oxygen at the Σ5 (001) twist grain boundary in face-centered cubic rhodium, one solute atom per 0.72 nm²
functional: r²SCAN
remark: this method missed its lab check
E_seg at the most stable segregation site, relative to an interstitial site in bulk Rh (negative if bound): -1.05 eV